Calculated properties

We ran rev-vdW-DF2 on an ordered monolayer of C6H6O (R-OH → RO* + ½ H2, R = phenyl) on bare Rh(111) (4.02 molecules per nm², 2 per cell) (remark: not checked against measurements; a ring has leant over, and binds through its carbons) and found that its reaction energy per molecule (from the uncoated surface and the gas, negative if favourable) is -1.21 eV and its reaction energy per area (from the uncoated surface and the gas, negative if favourable) is -4.9 eV/nm².
We ran optB88-vdW on rev-vdW-DF2 geometries on an ordered monolayer of the thiol C6HF5S (R-SH → RS* + ½ H2, R = pentafluorophenyl) on Ru(0001) (clean surface) (2.65 molecules per nm², 1 per cell) (remark: not checked against measurements; a ring has leant over, and binds through its carbons) and found that its reaction energy per molecule (from the uncoated surface and the gas, negative if favourable) is -2.71 eV.
We ran rev-vdW-DF2 on an ordered monolayer of the alkyne C12H5F17 (C-H* + R-C≡CH → C-CH=CHR*, R = 1H,1H,2H,2H-perfluorodecyl) on diamond(111), with one H on each top C atom (3.65 molecules per nm², 2 per cell) (remark: not checked against measurements) and found that its reaction energy per molecule (from the uncoated surface and the gas, negative if favourable) is -1.82 eV and its reaction energy per area (from the uncoated surface and the gas, negative if favourable) is -6.6 eV/nm².
We ran rev-vdW-DF2 on an ordered monolayer of the thiol C6HF5S (R-SH → RS* + H*, R = pentafluorophenyl, H* on a surface anion) on bare rutile SnO2(110) (2.33 molecules per nm², 1 per cell) (remark: not checked against measurements; sensitive to the slab's thickness) and found that its reaction energy per molecule (from the uncoated surface and the gas, negative if favourable) is -2.19 eV and its reaction energy per area (from the uncoated surface and the gas, negative if favourable) is -5.1 eV/nm².
We ran rev-vdW-DF2 on an ordered monolayer of the alcohol C18H38O (R-OH → RO* + H*, R = octadecyl, H* on a surface anion) on bare (1-102)-oriented α-Al2O3 substrate (4.11 molecules per nm², 1 per cell) (remark: not checked against measurements) and found that its reaction energy per molecule (from the uncoated surface and the gas, negative if favourable) is -3.31 eV and its reaction energy per area (from the uncoated surface and the gas, negative if favourable) is -13.6 eV/nm².
We ran r2SCAN+rVV10 on rev-vdW-DF2 geometries on an ordered monolayer of the alkene C14H28 (Ge-H* + R-CH=CH2 → Ge-CH2CH2R*, R = dodecyl) on hydrogen-terminated germanium (111) surface with a single hydrogen atom on every outermost germanium atom (3.61 molecules per nm², 1 per cell) (remark: not checked against measurements) and found that its reaction energy per molecule (from the uncoated surface and the gas, negative if favourable) is -2.38 eV.
We ran r2SCAN+rVV10 on rev-vdW-DF2 geometries on an ordered monolayer of the amine C12H27N (R-NH2 → RNH2*, R = dodecyl) on bare θ-TaN(0001), ending in Ta (4.48 molecules per nm², 1 per cell) (remark: not checked against measurements; the uncoated surface has a lower, rebuilt form) and found that its reaction energy per molecule (from the uncoated surface and the gas, negative if favourable) is -2.13 eV.
We ran BEEF-vdW on rev-vdW-DF2 geometries on an ordered monolayer of the carboxylic acid C12H25NO2 (R-COOH → RCOO* + ½ H2, R = 11-aminoundecyl) on W(110) (clean surface) (3.54 molecules per nm², 1 per cell) (remark: not checked against measurements; a carboxylate has bent over, and binds through its carbon too) and found that its reaction energy per molecule (from the uncoated surface and the gas, negative if favourable) is -2.47 eV.